DFT results

* β-N4Si3, nearest-neighbor Mg_{Si}–Si_{N} pair, charge +3, on the N site with 3 Si at 1.73 to 1.74 Å, atom: Si with 3 N at 1.71 to 1.76 Å, 1.7 Å from the defect: HSE06 ΔSCF on r2SCAN geometries (remark: such values missed their lab check; the frozen core may make Si's shifts 10 to 20% too large) Si 2p binding energy shift with respect to the pristine bulk 1.04 eV
* GaN with SiO2 films on its polar faces, Si atom (bonded to 3 O at 1.60 to 1.66 Å and 1 N at 1.78 Å; 2.4 Å from the defect's centre; 1.1 Å into the amorphous SiO2 from the interface at the N face (000-1) of GaN) at an O vacancy (charge +2; 1.3 Å into the amorphous SiO2 from the interface at the N face (000-1) of GaN) in a stack: PBEsol ΔSCF on HSE06 geometries (remark: atoms' shifts narrowly missed their lab check; one small model of the interface; includes a wider rearrangement of the stack; the frozen core made Si's shifts 12% too large in test molecules) Si 2p CLS vs. the same atom with the defect absent 1.67 eV, initial-state Si 2p binding energy shift relative to the same atom in the defect-free structure 1.82 eV, screening part of the defect-induced Si 2p core-level shift (same atom, with vs. without the defect) -0.15 eV
* HfO2/SiO2 bilayer on (001) silicon, Si atom (bonded to 3 O at 1.61 to 1.62 Å and 1 Si at 2.35 Å; bonded to the added O; 0.1 Å into the Si from the Si/SiO2 interface at the channel's upper face) at interstitial O (charge 0; 1.4 Å into the amorphous SiO2 from the Si/SiO2 interface at the channel's upper face) in a stack: PBEsol ΔSCF on HSE06 geometries (remark: atoms' shifts narrowly missed their lab check; one small model of the interface; atoms move off their sites; the frozen core made Si's shifts 12% too large in test molecules) Si 2p core-level shift relative to the mean binding energy inside defect-free Si 2.23 eV, initial-state contribution to the Si 2p core-level shift relative to the mean line position inside the defect-free Si 1.09 eV, Si 2p final-state shift, referenced to the mean peak position in the interior of the pristine Si 1.14 eV
* Hf0.5Zr0.5O2/SiO2 on Si(001), Si atom (bonded to 1 O at 1.68 Å and 3 Si at 2.39 to 2.49 Å; 1.3 Å from the defect's centre; 0.3 Å into the Si from the Si/SiO2 interface at the channel's upper face) at an O vacancy (charge 0; 0.1 Å into the amorphous SiO2 from the Si/SiO2 interface at the channel's upper face) in a stack: PBEsol ΔSCF on HSE06 geometries (remark: atoms' shifts narrowly missed their lab check; one small model of the interface; the frozen core made Si's shifts 12% too large in test molecules) Si 2p CLS vs. the same atom with the defect absent -0.60 eV, initial-state Si 2p binding energy shift relative to the same atom in the defect-free structure -0.19 eV, screening part of the defect-induced Si 2p core-level shift (same atom, with vs. without the defect) -0.41 eV
* 4H-SiC (space group P63mc), Be on C's site, 4H polytype, charge +2, on the C site with 4 Si at 1.89 Å, atom: Si with 3 C at 1.86 to 2.10 Å and 1 Be at 2.44 Å, 1.8 Å from the defect: r2SCAN ΔSCF (remark: such values missed their lab check; the frozen core may make Si's shifts 10 to 20% too large) Si 2p core-level shift relative to the same site in the perfect crystal 0.59 eV, Si 2p binding energy minus its site-averaged value in the defect-free lattice 0.61 eV, initial-state contribution to the Si 2p core-level shift relative to the same site in the perfect crystal 1.07 eV, final-state term of the Si 2p CLS (referenced to the equivalent site in the defect-free bulk) -0.48 eV
* Si2N2O/Si(001) stack, Si atom (bonded to 1 F at 1.57 Å, 1 O at 1.66 Å and 2 N at 1.69 to 1.74 Å; bonded to the added F; 3.4 Å into the amorphous Si2N2O from the interface) at a Si dangling bond (backed by two N and one O) with added F (charge 0; 3.2 Å into the amorphous Si2N2O from the interface) in a stack: HSE06 ΔSCF (remark: atoms' shifts narrowly missed their lab check; one small model of the interface; the frozen core made Si's shifts 12% too large in test molecules) Si 2p CLS vs. the same atom with the defect absent 1.14 eV
* amorphous InGaZnO4 capped with amorphous SiO2, Si atom (bonded to 1 F at 1.57 Å and 3 O at 1.60 to 1.61 Å; bonded to the added F; 5.6 Å into the amorphous SiO2 from the other interface) at an O vacancy with added F (charge +1; 5.7 Å into the amorphous SiO2 from the interface) in a stack: PBEsol ΔSCF on HSE06 geometries (remark: atoms' shifts narrowly missed their lab check; one small model of the interface; the frozen core made Si's shifts 12% too large in test molecules) Si 2p core-electron binding energy shift (ΔCEBE), zeroed at the interior average of the amorphous SiO2 film without the defect 0.33 eV, Si 2p ΔBE (initial-state part, ref. mean BE inside a-SiO2 without the defect) 0.18 eV, final-state contribution to the Si 2p core-level shift relative to the mean line inside defect-free amorphous SiO2 0.15 eV
* Al0.25Ga0.75N with Si3N4 films on its polar faces, Si atom (bonded to 4 N at 1.71 to 1.87 Å; 1.9 Å from the defect's centre; 1.2 Å into the amorphous Si3N4 from the interface at the N face (000-1) of Al0.25Ga0.75N) at an N dangling bond (backed by two Ga and one Al) (charge -1; 0.7 Å into the Al0.25Ga0.75N from the interface at the N face (000-1) of Al0.25Ga0.75N) in a stack: HSE06 ΔSCF (remark: atoms' shifts narrowly missed their lab check; one small model of the interface; the defect has rebonded away from its first site; the frozen core made Si's shifts 12% too large in test molecules) Si 2p core-electron binding energy shift (ΔCEBE), zeroed at the interior average of the amorphous Si3N4 film without the defect -0.56 eV
* Si0.5Ge0.5 biaxially strained to match the underlying Si(001) substrate, Si atom (bonded to 2 Si at 2.33 Å and 2 Ge at 2.38 to 2.39 Å; 2.7 Å from the defect's centre; 7.8 Å into the Si0.5Ge0.5 from the interface) at interstitial H (charge -1; 7.5 Å into the Si0.5Ge0.5 from the interface) in a stack: HSE06 ΔSCF (remark: atoms' shifts narrowly missed their lab check; one small model of the interface; the frozen core made Si's shifts 12% too large in test molecules) Si 2p binding energy minus its average over interior sites of the Si0.5Ge0.5 without the defect -0.44 eV
* Si3N4 with an overlayer of SiO2, Si atom (bonded to 3 O at 1.61 to 1.65 Å and 1 Si at 2.43 Å; 1.3 Å from the defect's centre; 5.3 Å into the amorphous SiO2 from the other interface) at an O vacancy (charge 0; 5.2 Å into the amorphous SiO2 from the interface) in a stack: HSE06 ΔSCF (remark: atoms' shifts narrowly missed their lab check; one small model of the interface; the frozen core made Si's shifts 12% too large in test molecules) Si 2p CLS vs. the same atom with the defect absent -0.57 eV
* wurtzite GaN (space group P63mc), Mg on Ga's site next to Si on Ga's site, charge 0, atom: Si with 4 N at 1.74 to 1.79 Å, part of the defect: PBEsol ΔSCF on r2SCAN geometries (remark: such values missed their lab check; the frozen core may make Si's shifts 10 to 20% too large) Si 2p XPS chemical shift vs. Si on the Ga site (q = +1) -0.49 eV
* monoclinic HfO2(001) on amorphous SiO2, Si atom (bonded to 4 O at 1.58 to 1.73 Å; 2.6 Å from the defect's centre; 0.7 Å into the amorphous SiO2 from the interface) at an O vacancy (charge +2; 1.9 Å into the amorphous SiO2 from the interface) in a stack: r2SCAN ΔSCF on HSE06 geometries (remark: atoms' shifts narrowly missed their lab check; one small model of the interface; includes a wider rearrangement of the stack; the frozen core made Si's shifts 12% too large in test molecules; not converged with the cell's size) Si 2p CLS vs. the same atom with the defect absent 0.66 eV
* SiO2 on Si(001), Si atom (bonded to 3 O at 1.60 to 1.62 Å and 1 Br at 2.20 Å; bonded to the added Br; 3.2 Å into the amorphous SiO2 from the interface) at a Si dangling bond (backed by three O) with added Br (charge 0; 2.9 Å into the amorphous SiO2 from the interface) in a stack: r2SCAN ΔSCF on HSE06 geometries (remark: atoms' shifts narrowly missed their lab check; one small model of the interface; the frozen core made Si's shifts 12% too large in test molecules) Si 2p CLS vs. the same atom with the defect absent 0.75 eV
* SiO2 on Si0.75Ge0.25(001) strained to Si, Si atom (bonded to 3 Si at 2.34 to 2.36 Å and 1 Ge at 2.37 Å; 4.9 Å from the defect's centre; 7.6 Å into the Si0.75Ge0.25 from the interface) at interstitial H (charge +1; 6.8 Å into the Si0.75Ge0.25 from the interface) in a stack: HSE06 ΔSCF (remark: atoms' shifts narrowly missed their lab check; one small model of the interface; the alloy is an ordered stand-in; the frozen core made Si's shifts 12% too large in test molecules) Si 2p binding energy minus its average over interior sites of the Si0.75Ge0.25 without the defect 0.26 eV
* HfO2/SiO2 on Si0.75Ge0.25(001) pseudomorphically strained to Si, Si atom (bonded to 1 H at 1.47 Å, 2 Si at 2.31 to 2.33 Å and 1 Ge at 2.39 Å; bonded to the added H; 1.5 Å into the Si0.75Ge0.25 from the Si0.75Ge0.25/SiO2 interface at the channel's upper face) at a Si vacancy with added 4 H (charge 0; 3.0 Å into the Si0.75Ge0.25 from the Si0.75Ge0.25/SiO2 interface at the channel's upper face) in a stack: HSE06 ΔSCF (remark: atoms' shifts narrowly missed their lab check; one small model of the interface; the alloy is an ordered stand-in; the frozen core made Si's shifts 12% too large in test molecules) Si 2p CLS vs. the same atom with the defect absent -0.03 eV
* HfO2 on Si(001), Si atom (bonded to 3 Si at 2.33 to 2.47 Å; 3.8 Å from the defect's centre; 4.3 Å into the Si from the interface) at a Si vacancy (charge 0; 4.6 Å into the Si from the interface) in a stack: r2SCAN ΔSCF on HSE06 geometries (remark: atoms' shifts narrowly missed their lab check; one small model of the interface; atoms move off their sites; the defect has rebonded away from its first site; the frozen core made Si's shifts 12% too large in test molecules) Si 2p CLS vs. the same atom with the defect absent 0.39 eV
* diamond cubic Si (space group Fd-3m), Se on Si's site next to Te on Si's site, charge 0, atom: Si with 3 Si at 2.33 to 2.34 Å and 1 Te at 2.57 Å, 2.6 Å from the defect: r2SCAN ΔSCF (remark: such values missed their lab check; one k-point can split like atoms by about 0.3 eV; the frozen core may make Si's shifts 10 to 20% too large; less sure, as charge may have moved towards the hole) Si 2p binding energy shift with respect to the pristine bulk 0.33 eV, screening contribution to the Si 2p binding-energy shift with respect to the pristine crystal -0.24 eV
* Si3N4/Si(111) stack, Si atom (bonded to 4 N at 1.69 to 1.90 Å; 3.3 Å from the defect's centre; 1.4 Å into the amorphous Si3N4 from the interface) at an N vacancy (charge +1; 1.2 Å into the amorphous Si3N4 from the interface) in a stack: PBEsol ΔSCF on HSE06 geometries (remark: atoms' shifts narrowly missed their lab check; one small model of the interface; atoms move off their sites; the frozen core made Si's shifts 12% too large in test molecules) Si 2p CLS vs. the same atom with the defect absent 0.72 eV, initial-state Si 2p binding energy shift relative to the same atom in the defect-free structure 0.74 eV, screening part of the defect-induced Si 2p core-level shift (same atom, with vs. without the defect) -0.02 eV
* Si4O5N2/Si(001) stack, Si atom (bonded to 2 O at 1.65 to 1.68 Å, 1 N at 1.79 Å and 1 Si at 2.43 Å; 2.1 Å from the defect's centre; 1.5 Å into the amorphous Si4O5N2 from the interface) at an O vacancy with added H (charge +1; 0.1 Å into the Si from the interface) in a stack: r2SCAN ΔSCF on HSE06 geometries (remark: atoms' shifts narrowly missed their lab check; one small model of the interface; the frozen core made Si's shifts 12% too large in test molecules) Si 2p CLS vs. the same atom with the defect absent -0.40 eV
* orthorhombic Hf0.5Zr0.5O2(100) on amorphous SiO2, Si atom (bonded to 2 O at 1.65 to 1.74 Å, 1 Hf at 2.60 Å and 1 Zr at 2.76 Å; 1.0 Å from the defect's centre; 0.1 Å into the amorphous SiO2 from the interface) at an O vacancy (charge -2; 0.4 Å into the orthorhombic Hf0.5Zr0.5O2 from the interface) in a stack: PBEsol ΔSCF on HSE06 geometries (remark: atoms' shifts narrowly missed their lab check; one small model of the interface; the alloy is an ordered stand-in; the frozen core made Si's shifts 12% too large in test molecules) Si 2p CLS vs. the same atom with the defect absent -3.74 eV, initial-state Si 2p binding energy shift relative to the same atom in the defect-free structure -2.73 eV, screening part of the defect-induced Si 2p core-level shift (same atom, with vs. without the defect) -1.01 eV
* SiO2 on 4H-SiC(11-20), Si atom (bonded to 2 O at 1.62 to 1.74 Å and 2 C at 1.86 to 1.88 Å; 1.9 Å from the defect's centre; 0.7 Å into the 4H-SiC from the interface) at a C vacancy (charge 0; 0.8 Å into the 4H-SiC from the interface) in a stack: HSE06 ΔSCF (remark: atoms' shifts narrowly missed their lab check; one small model of the interface; atoms move off their sites; the frozen core made Si's shifts 12% too large in test molecules) Si 2p CLS vs. the same atom with the defect absent 0.92 eV
* Al2O3/Si(001) stack, Si atom (bonded to 4 Si at 2.35 to 2.36 Å; 5.8 Å from the defect's centre; 7.2 Å into the Si from the interface) at interstitial H (charge -1; 7.4 Å into the Si from the interface) in a stack: PBEsol ΔSCF on HSE06 geometries (remark: atoms' shifts narrowly missed their lab check; one small model of the interface; the frozen core made Si's shifts 12% too large in test molecules) Si 2p core-level shift relative to the mean binding energy inside defect-free Si -0.22 eV, initial-state contribution to the Si 2p core-level shift relative to the mean line position inside the defect-free Si -0.22 eV, Si 2p final-state shift, referenced to the mean peak position in the interior of the pristine Si 0.00 eV
* cubic O3Y2, nearest-neighbor Si_{Y}–Va_{Y} pair, charge -2, on the Y site with 6 O at 2.25 to 2.33 Å, atom: Si with 4 O at 1.64 to 1.69 Å, part of the defect: PBEsol ΔSCF on r2SCAN geometries (remark: such values missed their lab check; the frozen core may make Si's shifts 10 to 20% too large) Si 2p XPS chemical shift vs. Si on the Y site (q = +1) -0.81 eV
* fully strained Si on Si0.75Ge0.25(001), Si atom (bonded to 3 Si at 2.35 to 2.37 Å and 1 Ge at 2.40 Å; 2.4 Å from the defect's centre; 7.6 Å into the Si0.75Ge0.25 from the other interface) at interstitial H (charge -1; 7.7 Å into the Si0.75Ge0.25 from the interface) in a stack: PBEsol ΔSCF on HSE06 geometries (remark: atoms' shifts narrowly missed their lab check; one small model of the interface; the frozen core made Si's shifts 12% too large in test molecules) Si 2p CLS vs. the same atom with the defect absent -0.28 eV, initial-state Si 2p binding energy shift relative to the same atom in the defect-free structure -0.28 eV, screening part of the defect-induced Si 2p core-level shift (same atom, with vs. without the defect) 0.00 eV